DFT results

a 2-atom Ru cluster on Si(111), with one CH3 on each top Si atom, lowest form found, unreacted with the surface; r²SCAN+rVV10 (remark: this method missed its lab check; may include a change of the surface itself; a much lower form may have been missed; rests on an intact structure that is metastable against reacting with the surface); energy per atom relative to the bulk metal: 4.99 eV; binding energy per atom against free atoms (positive if bound): 1.68 eV
Ni_3 on clean monoclinic HfO2(-111), lowest-energy structure found, unreacted with the surface; rev-vdW-DF2 (remark: the same calculation in r2SCAN+rVV10 missed its lab check); energy per atom relative to the bulk metal: 1.81 eV